Computed values

crystal	case	functional	remark	equilibrium charge state for any Fermi level position in the Si gap [e]
regular near-interface Si–Si bond in SiO<sub>2</sub>/Si(001) model 3	d = 1.5 Å into Si from interface 1, site coordinated by 1 O and 3 Si atoms	HISS	one site in one model; shallow levels aren't counted	0.00